First-principles data

Task: estimate the DD-r2SCAN result for interstitial C in diamond cubic Si (space group Fd-3m) (net spin 0 μB at charge 0 and 1 μB at charge -1).
Answer: acceptor level (0/-1) above Ev 0.94 eV and acceptor level (0/-1) below Ec 0.20 eV
Experiment gives Si (Fd-3m) a defect level above the valence band of 1 eV (for C, acceptor (0/-), interstitial) and a defect level below the conduction band of 0.1 eV (for C, interstitial C, acceptor).

Task: estimate the r2SCAN result for a non-defective Si-N bond near the Si3N4-on-Al0.25Ga0.75N interface (polar faces) (1.1 Å into the amorphous Si3N4 from interface 2, the N face, (000-1), of Al0.25Ga0.75N against Si3N4, total charge 0, reaction: Si-N + HF → Si-F + H-N) (remark: one path at one site in one model; the bonds that change differ from those named; may include a change elsewhere in the stack; only H's modes are counted, with one too many at the saddle; not checked against measurements).
Answer: ΔE_ZPE‡ (forward, H) -0.024 eV, zero-point energy contribution to the forward reaction barrier for deuterium -0.017 eV, ZPE(transition state) − ZPE(final state) for hydrogen -0.067 eV, ΔE_ZPE,rev (D) -0.047 eV, ΔZPE of reaction for H 0.042 eV and zero-point energy correction to the reaction energy, with deuterium 0.030 eV

Task: estimate the r2SCAN result for O interstitial in amorphous InGaZnO4 (cooling rate 3 K/ps) (at a site where it rests at charge 0 as a peroxide ion, with O bonded to Ga at 2.01 Å, In at 2.19 Å, In at 2.30 Å, and O bonded to Zn at 1.96 Å, In at 2.42 Å, Fermi level at the conduction band minimum, against ½O2) (remark: a learned potential made the glass; not checked against measurements, and a related check on crystals missed; a single hole may be bound too weakly; one site in one model).
Answer: energy of formation for charge state -1 0.25 eV

Q: What does ωB97M-V//ωB97X-D3(BJ) give for an intermediate of the gas-phase ligand exchange Mo(CH2CHCH2)Cp(CO)2 + Al(CH3)2Cl → MoCpCl(CO)2 + Al(CH2CHCH2)(CH3)2 (spin multiplicity 1, containing both the breaking and the forming bonds) (remark: not checked against measurements)?
A: The H − H(separated reactants) at 298 K is 8.4 kJ/mol.

Q: What does BEEF-vdW on rescaled rev-vdW-DF2 geometries give for zinc replacing one aluminum atom in the outermost layer of the (110) surface of RuAl terminated by aluminum and ruthenium (remark: the same calculation in rev-vdW-DF2 missed its lab check on pure metals)?
A: The energy to replace one aluminum atom with zinc using the elemental solids as reservoirs is 1.10 eV and the seg. energy (ref. like site at depth 4.2 Å, negative favors this site) is -0.57 eV.

Q: What does r2SCAN-D4//ωB97X-D3(BJ) give for gaseous Pd(OH)(hfac) (name: (hexafluoroacetylacetonato)(hydroxo)palladium) (remark: not checked against measurements)?
A: The IE_v is 8.80 eV, the adiabatic ionization potential is 8.68 eV, the VEA is 2.28 eV, the adiabatic EA is 2.63 eV and the vertical detachment energy of the anion is 3.26 eV.

Task: estimate the harmonic transition-state theory on RPBE//rev-vdW-DF2 result for *Ni(CO)4 decomposition to *Ni(CO)3 + *CO over the Si-terminated (111) facet of NiSi2 already covered by 5.2 H adatoms per nm² (slab area 1.15 × 10⁻¹⁴ cm² per cell) (remark: any barrier to entering the layer is left out; may be too fast, as any rise to the separated fragments isn't counted).
Answer: log10 γ (reaction probability per gas-phase collision with the surface, no blocking by the layer, 300 °C) -14.7

Q: What does r2SCAN+rVV10 give for the reaction PbBr* + F* → Pb vacancy + PbFBr(g) at a top Pb atom (originally bonded to 7 F) on β-phase PbF2(111) (periodic surface cell, 1.35 nm² in area) (remark: not checked against measurements; may include a rearrangement of the surface; the vacancy's form may be peculiar to r2SCAN+rVV10)?
A: The desorption energy of the volatile etch product is 2.91 eV.

Task: estimate the ωB97M-V//ωB97X-D3(BJ) result for the gas-phase dissociative ionization e⁻ + SbMe2(NHtBu) → SbMe(NHtBu)⁺ + CH3 + 2 e⁻ (remark: not checked against measurements).
Answer: Eth (thermochemical, 0 K) 8.82 eV

Q: What does rev-vdW-DF2 give for the reaction CH2NH2* → CH2NH* + H* on Ni/Si-terminated NiSi(010) (axes b < a < c) (remark: not checked against measurements)?
A: The ΔE_rxn (species adsorbed separately) is -0.18 eV.

Q: What does HSE06 give for B on Mg's site next to Li on Mg's site in MgO (space group Fm-3m) (charge +1, spin 1/2, about Cs symmetry, nucleus: O with 6 Mg at 2.09 to 2.13 Å, 2.94 Å from the atom with the most spin, mean of 2 alike) (remark: HSE06, which gave the structure, may spread the hole too far)?
A: The integrated p spin density inside the atomic PAW sphere is 0.026 electrons.

Task: estimate the r2SCAN result for a (0001) slab of N1 Ta1 (space group P-62m) (ε-phase structure, 17.5 Å slab, relaxed in the 1×1 cell, a cut that shares one atomic plane's atoms between the two sides, with N outermost on one side and Ta and N on the other, on the side cut with Ta and N outermost, for the outermost N atom) (remark: r2SCAN probably overstates the clean faces' magnetism).
Answer: outward displacement from the ideal bulk position -0.15 Å, lateral displacement relative to the bulk-terminated position 0.08 Å, net Bader charge -1.50 e, shortest nitrogen-tantalum distance 1.942 Å and atomic magnetic moment 0.00 μB

Q: What does TASK give for V_P close to the coherent In0.5Ga0.5As/InP(001) heterointerface, In0.5Ga0.5As strained to InP (8.2 Å inside the InP layer from interface no. 1, 4-fold In coordination) (remark: one site in one model; a metastable level in HSE06; the same calculation in HSE06 missed its lab check)?
A: The Et − Ev (+1/0), In0.5Ga0.5As is 0.53 eV and the Et − Ev (0/-1), In0.5Ga0.5As is 0.35 eV.

Q: What does harmonic transition-state theory on optB88-vdW//rev-vdW-DF2 give for the reaction Si2H6* → 2 SiH3* on Rh(111) precovered with 1.3 hfac per nm² (1.57 nm² cell, hfac: hexafluoroacetylacetonate) (remark: the same calculation in rev-vdW-DF2 missed its lab check on clean surfaces' barriers; it may split as it lands; the path may rise further; only an estimate, as no saddle converged; further bonds break past the saddle)?
A: The decadic logarithm of the forward rate coefficient in s⁻¹ at 200 °C is 10.4, the decadic logarithm of the forward rate coefficient in s⁻¹ at 300 °C is 10.6 and the decadic logarithm of the forward rate coefficient in s⁻¹ at 400 °C is 10.6.

Task: estimate the r2SCAN result for an extra C atom in amorphous W36Si14N50 (in one cell, at the highest saddle of the easiest endless path, with nearby atoms N 1.29, W 2.18, W 2.28 Å away) (remark: a learned potential made the glass).
Answer: QTAIM charge on C 0.27 e, approximate partial atomic volume of carbon 7.9 Å3 and largest shift in a host atom's position (one nitrogen atom) 0.76 Å

Q: What does r2SCAN give for B bound to the Nb vacancy in Al3 Nb1 (space group I4/mmm) (boron with 4 Al and 1 Nb in its coordination shell)?
A: The net Bader charge of boron is -2.80 e and the Bader atomic volume of boron is 21.5 Å3.

Task: estimate the r2SCAN result for antipolar Pbca-HfO2 with 6.25% of the host cations replaced by gadolinium and 1.56% of the oxygen sites left vacant to compensate (in-plane lattice fixed to the polar phase's (111) plane at +3% biaxial strain, most stable orientation of this phase, one Hf30Gd2O63 special quasirandom structure) (remark: not checked against measurements).
Answer: relative energy with respect to the ferroelectric Pca2_1 film -1.9 meV per formula unit

Q: What does r2SCAN ΔSCF on r2SCAN+rVV10 geometries give for a Sn atom (in C6H18N3Sn; bonded to 3 N, and to 2 O of the surface) of the adsorbed product of the step Sn(NMe2)4 → Sn(NMe2)3* + NMe2* on adsorbate-free wurtzite-type ZnO(10-10) (adsorption density 0.75 nm⁻²) (remark: not checked against measurements; the product may have lower forms)?
A: The Sn 3d5/2 XPS shift relative to Sn bonded to 4 N in tetrakis(dimethylamido)tin vapor is 0.63 eV, the initial-state part of the Sn 3d5/2 shift (relative to Sn bonded to 4 N in gaseous Sn(NMe2)4) is 1.79 eV and the final-state (screening) part of the Sn 3d5/2 shift (relative to Sn bonded to 4 N in gaseous Sn(NMe2)4) is -1.16 eV.

Task: estimate the HSE06 on r2SCAN geometries result for Sb-on-As substitution at the Ga-core perfect 60° dislocation of As1 Ga1 (space group F-43m) (Burgers vector 1/2⟨110⟩, line along ⟨110⟩, glide plane (111), core structure: glide set, with a 5/7 ring and a single period, one defect per 16.0 Å of line) (remark: the same calculation in r2SCAN missed its lab check in Si).
Answer: Eb to the dislocation (Eb > 0 attractive), EF − E_VBM = 0.17 eV 0.55 eV and Eb to the dislocation (Eb > 0 attractive), EF − E_VBM = 1.08 eV 0.55 eV

Q: What does HISS + transition-state theory with r2SCAN prefactors give for a substitutional chlorine impurity (Cl_O) in amorphous In-Ga-Zn-O of composition In:Ga:Zn = 2:3:1 (averaged over sites) (remark: a learned potential made the glass; not checked against measurements; a lower hop is often missed; one hop doesn't show how mobile it is)?
A: The log₁₀ of the minimum-barrier Cl site-to-site hop rate (per s), charge +1, at 100 °C is -5.5, the log₁₀ of the minimum-barrier Cl site-to-site hop rate (per s), charge +1, at 250 °C is -0.1 and the log₁₀ of the minimum-barrier Cl site-to-site hop rate (per s), charge +1, at 400 °C is 2.9.

Q: What does PBEsol at r2SCAN's lattice give for Mg on Si's site next to vanadium (V, which isn't a vacancy) on Si's site in 4H-SiC (space group P63mc) (4H polytype, charge -2, C1 symmetry)?
A: The average distance between the defect Mg atom and 4 neighboring C atoms is 2.088 Å.

Q: What does r2SCAN give for an O atom (bonded to 1 In and 3 Ga; to 1 In and 2 Ga without the defect; 2.65 Å from the defect) at an O vacancy (charge +2; the missing O was bonded to 3 Ga; nearest metals Ga at 1.8 Å, Ga at 2.1 Å, Ga at 2.8 Å, In at 3.1 Å and Ga at 3.5 Å) in a-In-Ga-O (cation ratio In:Ga = 1:2) (remark: not checked against measurements; a learned potential made the glass; without the cell's charged background, about 0.2 eV higher per unit of positive charge; with the core hole its sign may differ)?
A: The initial-state chemical shift of the O 1s binding energy from its mean in the defect-free film is 0.11 eV and the defect-induced initial-state shift in the O 1s binding energy of the same atom is 0.33 eV.

Task: estimate the binary-encounter-Bethe (BEB) theory on G0W0 levels//ωB97X-D3(BJ) result for gaseous AlMe2(SiCl3) (name: dimethyl(trichlorosilyl)aluminium) (remark: this method missed its lab check).
Answer: maximum total electron-impact ionization cross section 23.0 Å²

Task: estimate the r2SCAN result for a Ga atom (bonded to 4 O; 2.57 Å from the defect) at interstitial H (charge -1; as H on metal; nearest metals Ga at 1.5 Å, Ga at 2.6 Å, Ga at 2.9 Å, In at 2.9 Å and Ga at 3.0 Å) in a-In-Ga-O (cation ratio In:Ga = 1:1) (remark: such values missed their lab check; a learned potential made the glass; usually not the lowest form at this charge; includes a lasting rearrangement of the glass).
Answer: C_Q(⁷¹Ga) 35.1 MHz and quadrupolar asymmetry parameter ηQ 0.21

Q: What does r2SCAN+rVV10//rev-vdW-DF2 give for SiBrN(CH3)2* dissociation to N(CH3)2* + SiBr* on Mo5Si3(110)-Si (remark: not checked against measurements)?
A: The ΔE_rxn (species adsorbed separately) is -0.38 eV.

Q: What does PBEsol give for the band of the C-C stretch of CH3 bonded to C (mixed with the C-C stretch of CH2 bonded to C and Si; one mode per cell) at the reacting site before the step O-H* + O-Si(nPr)Cl2* → (O)2Si(nPr)Cl* + HCl (earlier: Si(nPr)Cl3 binds at O-H and loses Cl as HCl) on amorphous SiO2 with 4.1 OH per nm² (1.5 nm² cell) (remark: such values missed their lab check in r2SCAN+rVV10; one small patch, and a learned potential made the glass)?
A: The harmonic frequency is 1034 1/cm.

Q: What does PBEsol ΔSCF on r2SCAN geometries give for a complex of an Y atom occupying an Al lattice site and a Li atom occupying an Al lattice site (Y_{Al}–Li_{Al}) in 2H-AlN (charge -2, atom: N with 2 Al at 1.78 Å, 1 Li at 2.03 Å and 1 Y at 2.08 Å, 2.0 Å from the defect) (remark: such values missed their lab check)?
A: The N 1s core-level shift relative to the perfect crystal is -2.50 eV.

Task: estimate the r2SCAN with semicore states result for an O atom (bonded to 3 Ga at 1.81 to 1.95 Å) in amorphous Ga2O3 (defect-free, quenched sample 5) (remark: such values missed their lab check; a learned potential made the glass).
Answer: ¹⁷O quadrupolar coupling constant C_Q 4.00 MHz

Task: estimate the optB88-vdW//rev-vdW-DF2 result for cleavage of CHNH2* into CHNH* + H* on a D0₂₃ ZrAl3(110) slab terminated by Al (remark: not checked against measurements).
Answer: ΔE_rxn (species adsorbed separately) -0.59 eV

Q: What does r2SCAN give for an In atom (neighbours O at 2.15, 2.17, 2.21, 2.25 and 2.30 Å; H at 1.88 Å; nearest metal In at 3.07 Å; 1.88 Å from the defect) at an O vacancy holding one H (charge +1; as H on metal; the missing O was bonded to 3 In; nearest metals In at 1.9 Å, In at 2.0 Å, In at 2.1 Å, Zn at 3.5 Å and In at 3.5 Å) in a-In-Zn-O (cation ratio In:Zn = 5:1) (remark: not checked against measurements; a learned potential made the glass; without the cell's charged background, about 0.2 eV higher per unit of positive charge; with the core hole its sign may differ)?
A: The initial-state chemical shift of the In 1s binding energy from its mean in the defect-free film is 0.37 eV and the defect-induced initial-state shift in the In 1s binding energy of the same atom is -0.01 eV.

Q: What does transition-state theory on PBEsol with r2SCAN+rVV10's prefactor give for a single Bi adatom at an A step (with a square microfacet) of Au(111) (remark: the same calculation in r2SCAN+rVV10 missed its lab check on barriers; the prefactor is assumed, and may be tenfold off; only a scale, as the barrier is under 3 kT)?
A: The step-edge exchange rate per path for adatom descent at 100 °C is 9.9e+10 s⁻¹, the step-edge exchange rate per path for adatom descent at 250 °C is 2.2e+11 s⁻¹ and the step-edge exchange rate per path for adatom descent at 400 °C is 3.5e+11 s⁻¹.

Q: What does ωB97M-V/SMD//B3LYP-D4 give for the GaN cluster model Ga(OH)F(H2O)-NHGa(OH)2(H2O) in the intermediate state of its Ga–N bond-breaking reaction with HF in water (3 further explicit waters, etchant at 1 mol/L, a path on which the metal first binds the new group; at this point: with the bond whole and a new group other than water on the metal)?
A: The WBI(Ga–N_leaving) is 0.47, the intrinsic atomic orbital (IAO) charge on the Ga center is 1.34 e and the intrinsic atomic orbital (IAO) charge of the departing nitrogen is -0.95 e.